DFT results

Within DFT-LDA, θ-tantalum nitride (space group P-6m2) ((0001) biaxial strain, ε = -1.5%) is found to have a density of states within about 0.2 eV of the Fermi level of 0.036 states/eV per atom, an energy relative to the unstrained cell of 13.10 meV/atom and a mean in-plane stress, positive in tension of -13.76 GPa.
Within vdW-DF-cx, WVAs2Cl2 (space group P-6m2) (at 6 GPa) is found to have a density of states within about 0.2 eV of the Fermi level of 0.589 states/eV per atom.
Within DFT (PBEsol), Ti2AlN MAX phase is found to have a density of states within about 0.2 eV of the Fermi level of 0.462 states/eV per atom.
Within revPBE+D3(BJ), delafossite AuAlO2 (space group R-3m) (at 6 GPa) (remark: doubtful) is found to have a density of states within about 0.2 eV of the Fermi level of 0.028 states/eV per atom.
IrPtCoAl3 (space group P4mm) (uniaxial strain ε = +1.6% along [100]) was studied in DFT (PBE), where its density of states within about 0.2 eV of the Fermi level equals 0.420 states/eV per atom.
Pd5ZnSe (space group P4/mmm) was studied in DFT (PBE), where its density of states within about 0.2 eV of the Fermi level equals 0.254 states/eV per atom.
HfOsSi (space group P-62m) (uniaxial strain ε = -1.2% along [11-20]) was studied in DFT (PBEsol) (remark: doubtful: the average over energy may be far from the value at the Fermi level itself, and can even change the other way), where its density of states within about 0.2 eV of the Fermi level equals 0.424 states/eV per atom.
Within r²SCAN+rVV10, ZrGa2-type TiAl2 is found to have a density of states within about 0.2 eV of the Fermi level of 0.406 states/eV per atom.
Within WC, Nb3Co3GeSi2 (space group P-6) is found to have a density of states within about 0.2 eV of the Fermi level of 0.834 states/eV per atom, a spin polarisation near the Fermi level of -10.85 % and a largest spin moment on one atom of 0.319 μB.
hcp scandium (space group P63/mmc) (at 6 GPa) was studied in DFT (PBE), where its density of states within about 0.2 eV of the Fermi level equals 1.827 states/eV per atom and its mean Fermi velocity equals 2.580 10⁵ m/s.
Within DFT (PBE), TaNbMo3 (space group R3m) (uniaxial strain ε = +2.4% along [1-100]) is found to have a density of states within about 0.2 eV of the Fermi level of 0.541 states/eV per atom, an energy relative to the unstrained cell of 6.072 meV/atom and a uniaxial stress, positive in tension of 5.022 GPa.
AgCu2Sb (space group F-43m) was studied in SCAN, where its density of states within about 0.2 eV of the Fermi level equals 0.287 states/eV per atom and its mean Fermi velocity equals 6.277 10⁵ m/s.
GeSi3C3Sn (space group Pmm2) (-3% uniaxial strain along [100]) was studied in DFT (PBE), where its density of states within about 0.2 eV of the Fermi level equals 0.161 states/eV per atom and its uniaxial stress, positive in tension equals -7.951 GPa.
TiAlC2 (space group P4/mmm) was studied in r2SCAN meta-GGA, where its density of states within about 0.2 eV of the Fermi level equals 0.518 states/eV per atom, its mean Fermi velocity equals 4.418 10⁵ m/s, its shear modulus (Hill average) equals 119.2 GPa, its Young's modulus (Hill average) equals 304.4 GPa, its elastic constant C11 equals 391.1 GPa and its elastic constant C12 equals 166.4 GPa.
Ni4As3Bi (space group Pmm2) (uniaxial strain ε = -0.5% along [100]) was studied in revPBE, where its density of states within about 0.2 eV of the Fermi level equals 0.628 states/eV per atom.
CoNiGeSi (space group Pmm2) was studied in DFT (PBEsol), where its density of states within about 0.2 eV of the Fermi level equals 0.523 states/eV per atom and its mean Fermi velocity equals 3.147 10⁵ m/s.